{"compound": "grain-boundary O in bcc Mo, S3 (111)[1-10] symmetric tilt boundary", "system": "one solute atom per 0.69 nm²", "method": "r²SCAN", "remark": "not checked against measurements", "surface segregation energy from an interstitial site in bulk Mo, solute at its most stable site on either fracture surface (negative if bound) [eV]": -3.52}